First-principles data

optB88-vdW//rev-vdW-DF2 run on reaction Ni(tmeda)Cl2* → NiCl2* + tmeda* on Al/Ni-terminated NiAl(110) precovered with 3.0 CH3CH(CH2)CH3 per nm², 1.64 nm² cell, tmeda: tetramethylethylenediamine (remark: the same calculation in rev-vdW-DF2 missed its lab check on clean surfaces' barriers; the path may rise further; any barrier to entering the layer is left out; only an estimate, as no saddle converged) finished: energy of the transition state relative to the gas-phase reactant = -0.93 eV
ωB97M-V/SMD//B3LYP-D4 with 12 explicit outer waters run on formation of [MoOF2(OH)2]⁻ and 2 H2O from [MoOF(OH)3(H2O)]⁻ and HF in water (remark: not checked against measurements, and ωB97M-V/SMD's mean absolute error on binding constants is 2.5 log units) finished: log10 of the equilibrium constant at 25 °C = 3.3, standard Gibbs energy of reaction at 25 °C = -18.6 kJ/mol
r2SCAN+rVV10//rev-vdW-DF2 run on Ir(acac)(CO)2* → Ir(acac)(CO)* + CO* on Ir(211) (Si precoverage 2.2 nm⁻²), 1.82 nm² cell, acac: acetylacetonate (remark: the same calculation in rev-vdW-DF2 missed its lab check on clean surfaces' barriers) finished: activation barrier from the adsorbed reactant = 0.06 eV, energy of the transition state relative to the gas-phase reactant = -3.97 eV
RPBE//rev-vdW-DF2 run on atomic I adsorbed on Co/Si-terminated CoSi(100) precovered with 8.5 Cl per nm², 1.17 nm² cell (remark: the same calculation in rev-vdW-DF2 missed its lab check on clean surfaces; the surface itself rearranges; the layer rearranges into a higher form than its reference, and a lower one may exist) finished: adsorption energy (negative if bound) = 0.00 eV, change in adsorption energy from the clean surface (positive if weaker) = 2.19 eV
LC-ωPBE-D3(BJ)/SMD//B3LYP-D4 run on attack of the HO2⁻ anion on the Si-N bond of the silicon nitride model cluster Si(NHSiH3)(NH2)2-NHSiH3 in aqueous solution, cleaving it with the O-O bond of the anion preserved, 3 further explicit waters, etchant at 1 mol/L, associative path (remark: this method missed its lab check; ωB97M-V's Si-N barriers are far below those from measured etch rates) finished: Gibbs energy barrier at 25 °C (largest rise from the reactants or any minimum reached first) = 56.9 kJ/mol, log10 of the Eyring rate per bond in s⁻¹ (25 °C, 1 mol/L of etchant) = 2.8
PW6B95-D3(BJ)//ωB97X-D3(BJ) run on gas-phase ligand-exchange intermediate (reactants MoH(O)2Br + AlH3, products MoH2(O)2 + AlH2Br), singlet, whose only reacting bonds are the old Mo-Br and the new Mo-H (remark: not checked against measurements) finished: enthalpy at 298 K relative to the separated reactants = -173.5 kJ/mol
DD-RSH-CAM run on ordered AlSb0.125As0.875 (F-43m), interstitial palladium, an ordered alloy (remark: a lower state may be missing; this method missed its lab check) finished: highest stable charge = 1 e, lowest stable charge = 0.00 e
ωB97M-V//r2SCAN+rVV10 with a CCSD(T) cluster correction run on β-Si3N4(0001) with 6.0 NH2 and 6.0 NH per nm², reaction N-H* + Sb(NMe2)3 → N-Sb(NMe2)2* + HNMe2 (first ligand exchange), 1.50 nm² cell (remark: r2SCAN+rVV10 missed its lab check on barriers) finished: activation barrier (from the adsorbed state) = 1.02 eV, transition-state energy (relative to the separated reactants) = 0.30 eV, reverse barrier (from the adsorbed products) = 0.42 eV
harmonic transition-state theory on rev-vdW-DF2 run on dissociation of adsorbed N2H4 into 2 NH2* on Rh(211) precovered with 1.7 EtCp nm⁻², 1.78 nm² cell (remark: this method missed its lab check on clean surfaces' barriers; any barrier to entering the layer is left out) finished: log10 of the reaction probability per collision from the gas (300 °C, if the layer doesn't block it) = 0.0
r2SCAN on r2SCAN+rVV10 geometries run on pristine Pd(111), N atom (bonded to 2 C and Si, and to Pd of the surface) of intact adsorbed SiMe3(NMe2), coverage 0.95 per nm² finished: Bader charge of N (ground state) = -1.38 e, Bader charge of N (with the core hole, counting its charge) = -1.28 e, adsorbate's gain of Bader electrons with the core hole (which overstates the charge transfer) = 0.45
RPBE on r2SCAN geometries run on Re (P63/mmc), Be migration by the vacancy mechanism, on Re's site, paired with a vacancy of Re (remark: not checked against measurements) finished: migration barrier (in all three dimensions) = 1.43 eV, top of the highest hop in which the guest moves (above the lowest guest-vacancy pair) = 1.14 eV, solute-vacancy binding energy (positive if they attract) = 0.13 eV
GGA-PBEsol run on amorphous InGaZnO4 with 6.9 OH per nm², band of the umbrella of CH3 bonded to C (mixed with the bend of CH bonded to two C and O; 2 modes per cell) at the reacting site after the step O-AlMe(OiPr)* + H2O → O-Al(OH)(OiPr)* + CH4 (earlier: AlMe2(OiPr) monomer binds at O-H and loses Me as CH4), 1.2 nm² cell (remark: such values missed their lab check in r2SCAN+rVV10; one small patch, and a learned potential made the glass; the product may have lower forms) finished: harmonic wavenumber (intensity-weighted mean) = 1337 cm-1